HISS run on Ga vacancy with added H near the interface of amorphous Al₂O₃ on amorphous InGa₃Zn₂O₈, 2.2 Å into the amorphous InGa3Zn2O8 from interface 1 (remark: one site in one model; a metastable level in HSE06; the defect moves or rebonds away from this site; the same calculation in HSE06 missed its lab check) finished: E(-1/-2) − EV, with EV of amorphous InGa₃Zn₂O₈ = 1.64 eV
r2SCAN run on an O vacancy with 2 N in place of 2 O beside it near the interface of amorphous HfO2 on amorphous InGa3Zn2O8, 0.2 Å into the amorphous HfO2 from interface 1 (remark: one site in one model; one charge is only metastable; the glass itself may hold the carrier; includes a wider rearrangement of the stack; a lower electronic state wasn't relaxed; the defect moves or rebonds away from this site; a nearby site is lower; a lower state of another sort isn't counted; the same calculation in HSE06 missed its lab check) finished: E(+4/+3) − EV, with EV of amorphous InGa₃Zn₂O₈ = 0.39 eV